a-InGaZnO₄ obtained at a quenching rate of 270 K ps⁻¹, 24 Ga atoms, sample 8, generated by quenching, no defect introduced; r²SCAN (remark: not checked against measurements; a learned potential made the glass); standard deviation over atoms of the initial-state Ga 1s shift 0.30 eV; lowest initial-state Ga 1s binding-energy shift (relative to their mean) -0.52 eV; highest initial-state Ga 1s binding-energy shift (relative to their mean) 0.68 eV